First-principles data

* AlSb in F-43m, Ti on Al's site, charge -1, 2 unpaired electrons: DFT-PBEsol (remark: its small supercell probably lowers the symmetry) on-site force constant of Ti (softest direction) 8.8 eV/Å², on-site force constant of Ti (intermediate direction) 8.8 eV/Å², on-site force constant of Ti (stiffest direction) 8.9 eV/Å²